First-principles data

the reaction Co(Me-amd)2* → Co(CH3NC(CH3)NCH2)(Me-amd)* + H* on Co/Si-terminated CoSi2(110), Me-amd: N,N'-dimethylacetamidinate / rev-vdW-DF2 / C-H distance in the transition state (breaking bond) 1.47 Å / magnitude of the transition state's imaginary frequency (rigid slab) 848 cm-1 / net Bader charge on the adsorbate in the transition state -1.23 e / zero-point correction to the forward barrier -0.13 eV
chlorine-assisted abstraction HCOOH* + Cl* → HCOO* + HCl* on Ir(111) precovered with 7.8 Cl per nm², 1.03 nm² cell / RPBE//rev-vdW-DF2 (remark: not checked against measurements; the search may have missed a lower arrangement of the layer) / reaction energy (each species adsorbed separately) 0.51 eV